WSeTe on SnSe2 by r2SCAN+rVV10 (remark: unreliable, as it has next to no gap) → Eb 15.62 meV/Å^2, separation between the two sheets 3.659 angstrom, interfacial dipole shift -0.396 eV